Computed values

## ordered W0.8Mo0.2N [P-6m2, hexagonal], +1% [0001] uniaxial strain
MACE-MPA-0 (machine-learned potential) results
energy relative to the unstrained structure: 2.552 meV atom⁻¹
σ_uniaxial (tensile > 0): 8.258 GPa

## SnTiBa2O6 [Amm2, orthorhombic], +2.4% strain along the [100] axis, no transverse cell relaxation
optB88-vdW results
energy relative to the unstrained structure: 5.990 meV atom⁻¹
σ_uniaxial (tensile > 0): 5.429 GPa